dried amorphous SiO2, with strained, exposed Si and 1.4 free OH per nm², reaction O-H* + AlMe3 → O-AlMe2* + CH4 (first ligand exchange), 1.45 nm² cell | transition-state theory on ωB97M-V//r2SCAN+rVV10 with a CCSD(T) cluster correction (remark: r2SCAN+rVV10 missed its lab check on barriers; one patch of a glass that a learned potential made) | log10 of the gas-surface reaction rate in s⁻¹ per free site at a reactant gas pressure of 1 Torr and 300 °C 4.4 | log10 of the gas-surface reaction rate in s⁻¹ per free site at a reactant gas pressure of 1 Torr and 400 °C 3.8 | log10(k/s⁻¹) from the adsorbed state at 100 °C 5.7 | log10(k/s⁻¹) from the adsorbed state at 200 °C 7.0 | log10(k/s⁻¹) from the adsorbed state at 300 °C 7.9 | log10(k/s⁻¹) from the adsorbed state at 400 °C 8.5
gas-phase insertion pathway from WCl₅ + SiHCl to W(SiHCl₂)Cl₄ | ωB97X-D3(BJ) (remark: the bond is only partly broken in the product) | r(W···Cl) in the product (cleaved bond) 2.73 Å | Mayer bond order (MBO) of the cleaved W–Cl bond in the product 0.31 | length of the newly formed W–Si bond in the product 2.49 Å | MBO(W–Si) for the new bond in the product 0.86 | length of the newly formed Si–Cl bond in the product 2.09 Å | MBO(Si–Cl) for the new bond in the product 0.99
amorphous 2:3:1 indium-gallium-zinc oxide, In atom (neighbours O at 2.12, 2.15, 2.17, 2.21 and 2.38 Å; H at 2.08 Å; nearest metal Ga at 2.92 Å; 2.08 Å from the defect) at an O vacancy with one H 3.3 Å away (charge 0; as H on metal; the missing O was bonded to 2 In, 1 Ga and 1 Zn; the metals nearest to the vacant site are In at 1.9 Å, In at 2.0 Å, In at 2.6 Å, In at 2.8 Å and Ga at 3.4 Å) | r2SCAN (remark: not checked against measurements; a learned potential made the glass; this method's Ga and In couplings were 30 to 70% too small in two measured radicals; the isotropic part lacks core polarization; this form is never the stable one in HSE06) | isotropic ¹¹⁵In HFCC 46.3 MHz | ¹¹⁵In hyperfine interaction along the principal axis of weakest coupling 45.5 MHz | second-strongest principal hyperfine coupling to the indium-115 nucleus 45.6 MHz | ¹¹⁵In hyperfine coupling tensor principal component (largest in magnitude) 47.9 MHz
a-GaZnO (Ga:Zn = 1:1), O atom (neighbours Ga at 1.90 Å (which has 4 O), Zn at 1.99 Å (4 O), Zn at 2.15 Å (5 O), Zn at 2.21 Å (4 O); 2.55 Å from the defect) at an O vacancy (charge 0; the missing O was bonded to 2 Ga and 1 Zn; nearest metals Zn at 1.5 Å, Ga at 1.6 Å, Ga at 2.5 Å, Zn at 3.0 Å and Ga at 3.3 Å) | HSE06 ΔSCF on r2SCAN geometries (remark: not checked against measurements; a learned potential made the glass) | O 1s binding energy relative to the average for oxygen in the defect-free film 0.09 eV
V_Si near the interface of SiO₂ on the 4H polytype of SiC, (112̄0) face, 2.3 Å into the 4H-SiC from interface 1, at a site bonded to 4 C | HSE06 (remark: one site in one model; the defect moves or rebonds away from this site; its rebonding leaves an atom further out short of a bond; this method missed its lab check) | thermodynamic charge-state transition energy (+2/+1) measured from the valence band top of 4H-SiC 1.10 eV | EC − ε(+2/+1) of 4H-SiC 2.03 eV | +2/+1 trap level above the valence band edge of amorphous SiO₂ 3.50 eV | energy from the +2/+1 transition level up to the amorphous SiO₂ CBM 3.97 eV
sublimation 1/3 Au3(C5HF6N2)3(s) → AuC5F6HN2(g) (C5HF6N2 has SMILES FC(F)(F)c1cc(C(F)(F)F)[n-]n1), molecular crystal, space group P-1, 2 formula units per primitive cell | r2SCAN-D4//rev-vdW-DF2 (remark: the same calculation in rev-vdW-DF2 missed its lab check on differences between like compounds) | sublimation energy excluding zero-point and thermal contributions 327.6 kJ/mol | enthalpy of sublimation at 298 K, estimated as the static sublimation energy minus 2RT 322.6 kJ/mol
a free-standing (011) film of 8 cation layers cut from polar orthorhombic (Pca21) ZrO2, polar axis c, with 3 HCl taken up on each face per 38 Å² cell | r2SCAN+rVV10 (remark: not checked against measurements; it may have no barrier to the lower form; only metastable) | Δd_7,8/d_bulk (cation layers counted from the positive-polarization face) -0.6 %
GaMe3 adsorbed on bare Ge(111), with adatoms and rest atoms (2×2), coverage 0.60 per nm², intact | r2SCAN+rVV10 (remark: at best metastable, as a reacted form is lower in r2SCAN+rVV10) | substrate deformation energy E_def,sub 0.06 eV | distortion energy of the adsorbate, E_dist,ads 0.29 eV | interaction energy of the strained adsorbate and surface in the distortion/interaction analysis -1.20 eV | ΔEc,nl on adsorption (nonlocal dispersion term) -0.31 eV
pristine copper (111) substrate, surface Cu atom (bonded to H and 9 Cu, and to Al of the adsorbate; 0.1 Å above the adsorbate-free surface's top heavy atom) beside the adsorbed product of the step AlHMe2 → AlMe2* + H*, coverage 1.14 per nm² | r2SCAN on r2SCAN+rVV10 geometries (remark: the product may have lower forms) | ground-state partial charge on Cu from Bader analysis -0.10 e | q_Bader(Cu) with the core hole (hole charge included) 0.41 e
NiCl₂* + Al* → AlCl* + NiCl* on Al-terminated Ni₂Al₃(101̄1) | RPBE//rev-vdW-DF2 (remark: the saddle is only one stage's, and another may be higher; DFT didn't follow the whole path) | barrier height from the separately adsorbed reactants 0.84 eV
am-HfO₂ with a surface F concentration of 6.7 at./nm², C atom (bonded to 3 H and C; 0.6 Å above the adsorbate-free surface's top heavy atom; one of 2 alike) of intact adsorbed AlEt3, coverage 0.84 per nm² | r2SCAN+rVV10 (remark: one small patch, and a learned potential made the glass; the surface is metastable, as it has a lower form) | r(C-H) 1.09 Å | internuclear distance of the carbon-carbon bond 1.54 Å
second transition state (TS2) for breaking the Si-N bond of the Si3N4 model cluster SiF₃-NHSiF₃ with OH⁻(aq), 3 further explicit waters, etchant at 1 mol/L, associative path; at this point: Si-O forms | B3LYP-D4/C-PCM | silicon–nitrogen separation along the bond to the leaving group 1.778 Å | unsigned wavenumber of the imaginary mode 54 cm⁻¹ | length of the forming Si–O bond 2.739 Å | angle between the forming bond and the leaving-group bond 83 degrees